clean W(110), reaction Hf(OtBu)4 → Hf(OtBu)3* + OtBu* (Hf(OtBu)4 = tetrakis(tert-butoxo)hafnium) at a full inhibitor layer of acetic acid (bound by AcOH → C2H3O2* + ½ H2; 7.4 per nm²), less one molecule per cell,, 1.48 nm² cell, gas at 10 Pa
functional: transition-state theory on rev-vdW-DF2//r2SCAN+rVV10
remark: not checked against measurements; from a constrained structure, not a true saddle; the inhibitors move aside, over an unknown barrier; with estimated vibrations
lg(k/s⁻¹) for the reaction starting from the adsorbed state, 250 °C: -45.9

amorphous Si3N4 with 4.3 NH2 and 4.3 NH per nm², reaction [C2H3O2]* + Ru(dmbd)(CO)3 → [C2H3O2]Ru(dmbd)(CO)2* + CO (Ru(dmbd)(CO)3 = tricarbonyl(2,3-dimethylbutadiene)ruthenium) at a full inhibitor layer of acetic acid (bound by AcOH + NH2* → C2H3O2* + NH3; 4.3 per nm²), less one molecule per cell,, 1.16 nm² cell, gas at 10 Pa
functional: transition-state theory on ωB97M-V//r2SCAN+rVV10
remark: not checked against measurements; an unconfirmed saddle; its edge-sharing tetrahedra may be unusually reactive; one patch of a glass that a learned potential made; the slab has a lower form; with estimated vibrations
lg(k/s⁻¹) for the reaction starting from the adsorbed state, 250 °C: -4.9

amorphous SiO2 with 4.1 OH per nm², reaction O-[C4H12NSi]* + WCl5 → O-WCl4* + [C4H12NSi]Cl at a full inhibitor layer of bis(dimethylamino)dimethylsilane (bound by SiMe2(NMe2)2 + H* → SiC4H12N* + C2H7N; 2.1 per nm²), less one molecule per cell,, 1.45 nm² cell, gas at 10 Pa
functional: transition-state theory on HSE06-D3(BJ)//r2SCAN+rVV10
remark: not checked against measurements; one patch of a glass that a learned potential made; the reference layer relaxed to a lower form; the slab has a lower form; with estimated vibrations
lg(k/s⁻¹) for the reaction starting from the adsorbed state, 400 °C: -4.3

TiN (100), bare, reaction Ru(tmm)(CO)3 → Ru(tmm)(CO)2* + CO* (Ru(tmm)(CO)3 = tricarbonyl(trimethylenemethane)ruthenium) at a full inhibitor layer of 1,2,4-triazole (bound by triazole → C2H2N3* + ½ H2; 5.6 per nm²), 1.78 nm² cell, gas at 10 Pa
functional: transition-state theory on rev-vdW-DF2//r2SCAN+rVV10
remark: not checked against measurements; from a constrained structure, not a true saddle; with estimated vibrations
lg(k/s⁻¹) for the reaction starting from the adsorbed state, 250 °C: -30.0

amorphous WO3 with 4.1 OH per nm² (a model of tungsten's native oxide), carrying the product of O-H* + MoO2Cl2 → O-MoO2Cl* + HCl, reaction MoO2Cl* + H2 → MoHOCl(OH)*, 1.46 nm² cell, gas at 10 Pa
functional: transition-state theory on rev-vdW-DF2//r2SCAN+rVV10
remark: not checked against measurements; one patch of a glass that a learned potential made; the precursor's own reaction is doubtful; with estimated vibrations
lg(k/s⁻¹) for the reaction starting from the adsorbed state, 250 °C: -7.2

amorphous Al2O3 with 7.2 OH per nm², reaction MoO2Br2 → MoO2Br* + Br* at a full inhibitor layer of acetylacetone (enol) (bound by Hacac + OH* → C5H7O2* + H2O; 3.6 per nm²), less one molecule per cell,, 1.11 nm² cell, gas at 10 Pa
functional: transition-state theory on optB88-vdW//r2SCAN+rVV10
remark: not checked against measurements; from a constrained structure, not a true saddle; one patch of a glass that a learned potential made; the slab has a lower form; with estimated vibrations
lg(k/s⁻¹) for the reaction starting from the adsorbed state, 400 °C: 4.8

amorphous HfO2 surface with an OH density of 6.7 nm⁻², reaction Ru(cymene)(chd) → Ru(cymene)* + chd (Ru(cymene)(chd) = (1,3-cyclohexadiene)(p-cymene)ruthenium), 1.19 nm² cell, gas at 10 Pa
functional: transition-state theory on HSE06-D3(BJ)//r2SCAN+rVV10
remark: r2SCAN+rVV10 missed its lab check on sticking probabilities; a lower path may exist; crowded by its periodic images; one patch of a glass that a learned potential made; with estimated vibrations
lg(k/s⁻¹) for the reaction starting from the adsorbed state, 250 °C: -20.1

hydroxylated m-ZrO2(-111) with 4.5 bridging OH/nm², reaction MoCl5 → MoCl4* + Cl* at a full inhibitor layer of aniline (bound by aniline + OH* → C6H6N* + H2O; 2.3 per nm²), 1.33 nm² cell, gas at 10 Pa
functional: transition-state theory on optB88-vdW//r2SCAN+rVV10
remark: not checked against measurements; an unconfirmed saddle; other bonds change too; with estimated vibrations
lg(k/s⁻¹) for the reaction starting from the adsorbed state, 400 °C: 12.2

bare Cu(111), reaction Si2Cl6 → Si(SiCl3)Cl2* + Cl* at a full inhibitor layer of butanethiol (bound by BuSH → C4H9S* + ½ H2; 6.1 per nm²), less one molecule per cell,, 1.48 nm² cell, gas at 10 Pa
functional: transition-state theory on optB88-vdW//r2SCAN+rVV10
remark: not checked against measurements; with estimated vibrations
lg(k/s⁻¹) for the reaction starting from the adsorbed state, 400 °C: 1.8

hydroxylated (0001) surface of hexagonal La2O3 with 10.0 OH groups per nm², reaction SiMe3(NMe2) → SiMe3* + NMe2* (with further changes of bonds; SiMe3(NMe2) = (dimethylamino)trimethylsilane), 1.20 nm² cell, gas at 10 Pa
functional: transition-state theory on optB88-vdW//r2SCAN+rVV10
remark: r2SCAN+rVV10 missed its lab check on sticking probabilities; the slab has a lower form; the surface has many forms, and lower ones may exist; with estimated vibrations
lg(k/s⁻¹) for the reaction starting from the adsorbed state, 250 °C: -0.3

clean Ru(0001), reaction [C4H9S]* + Hf(NO3)4 → NO3* + [C4H9S]Hf(NO3)3 at a full inhibitor layer of butanethiol (bound by BuSH → C4H9S* + ½ H2; 5.7 per nm²), 1.57 nm² cell, gas at 10 Pa
functional: transition-state theory on rev-vdW-DF2//r2SCAN+rVV10
remark: not checked against measurements; from a constrained structure, not a true saddle; the adsorbed precursor is ionized, so this holds only at about one per cell; with estimated vibrations
lg(k/s⁻¹) for the reaction starting from the adsorbed state, 250 °C: -31.1

clean Mo(110), reaction [C5H7O2]* + Mo(PhEt)2 → [C5H7O2]Mo(PhEt)* + PhEt (Mo(PhEt)2 = bis(ethylbenzene)molybdenum) at a full inhibitor layer of acetylacetone (enol) (bound by Hacac → C5H7O2* + ½ H2; 3.3 per nm²), less one molecule per cell,, 1.54 nm² cell, gas at 10 Pa
functional: transition-state theory on optB88-vdW//r2SCAN+rVV10
remark: not checked against measurements; an upper limit; from a constrained structure, not a true saddle; with estimated vibrations
lg(k/s⁻¹) for the reaction starting from the adsorbed state, 250 °C: -4.3

Cu2O(100) slab with 5.6 bridge-bonded OH per nm² (native Cu oxide model), reaction O-H* + Ru(EtCp)(dmpd) → O-Ru(dmpd)* + EtCpH (Ru(EtCp)(dmpd) = (2,4-dimethylpentadienyl)(ethylcyclopentadienyl)ruthenium), 1.43 nm² cell, gas at 10 Pa
functional: transition-state theory on rev-vdW-DF2//r2SCAN+rVV10
remark: this method missed its lab check on sticking probabilities; a higher saddle may lie on the way; crowded by its periodic images; with estimated vibrations
lg(k/s⁻¹) for the reaction starting from the adsorbed state, 250 °C: -5.2